- TaWCo<sub>3</sub>Al<sub>3</sub> in Pmm2: r2SCAN (remark: doubtful) Debye temperature from elastic constants 401.4 K
- Ca<sub>3</sub>BiClBr<sub>2</sub> in P4/mmm: PBEsol Debye temperature from elastic constants 236.6 K
- Cd2PtO4 in Cmmm: WC Debye temperature from elastic constants 332.5 K
- ZrSi<sub>3</sub>C<sub>4</sub> in Amm2, keeping the TiSi<sub>3</sub>C<sub>4</sub> lattice: PBEsol Debye temperature from elastic constants 640.5 K
- RbLaSe<sub>2</sub> in R-3m: PBEsol Debye temperature from elastic constants 209.5 K
- NaLi3O4 in P1, P1 order: SevenNet-0+D3(BJ) (machine-learned potential) Debye temperature from elastic constants 511.1 K
- Mo2ZnC in R-3m: r2SCAN Debye temperature from elastic constants 431.2 K
- KMn<sub>2</sub>Cl<sub>7</sub> in Cmmm: PBEsol (remark: not the ground state) Debye temperature from elastic constants 133.6 K
- ordered Cd<sub>0.6</sub>Mg<sub>0.4</sub>Se in Imm2: PBEsol Debye temperature from elastic constants 199.2 K
- In<sub>5</sub>N<sub>3</sub>As<sub>2</sub> in C2: PBEsol Debye temperature from elastic constants 295.1 K
- Mg<sub>2</sub>PtPd<sub>3</sub> in Cmmm: PBEsol Debye temperature from elastic constants 308.6 K
- Hf<sub>2</sub>ZrTaW<sub>4</sub>Si<sub>4</sub> in Amm2: r2SCAN Debye temperature from elastic constants 397.3 K